Simulation summary

Calculations on Cu2InAl3 [No. 42] with PET-OMat-S (machine-learned potential) yield a ΔHf of -0.1 eV/atom.
Calculations on a V_{Se}[0] center (site 1 of 5) in TeSe5 [No. 1] (selenium-rich, 30 atoms/cell) with PBE+D3(BJ) (remark: doubtful: it includes the strain energy of another functional's geometry) yield a formation energy of 1.0 eV.
Calculations on MoSSe [P-3m1] with PET-MAD-S 1.6+D3(BJ) (machine-learned potential) yield a ΔHf of -0.9 eV/atom.
With PBE, we obtain for W2Co3Mo3 [C2] (remark: doubtful: it includes the strain energy of another functional's geometry) a ΔH_mix relative to WMo3 (P2/m) and WCo3 (P2/m) of 175.8 meV atom⁻¹.
Calculations on rock-salt SnAs with r2SCAN yield an atomic volume of 24 Å3/atom.
With PBE, we obtain for the (010) β-NaFeO2-type ZnGeN2 surface (9.6 Å thin film) a conduction band minimum below the vacuum level of 4.3 eV.
With PBE+D4, we obtain for the (11-20) surface of rhombohedral Sb [R-3m] (13.1 Å film) (remark: doubtful) a DOS within ~0.2 eV of EF of 0.232 states/eV per atom.
Calculations on the (100) ZrTiSi2 surface [No. 31] (7.5 Å thin film) with PBEsol yield a DOS within ~0.2 eV of EF of 0.602 states/eV per atom.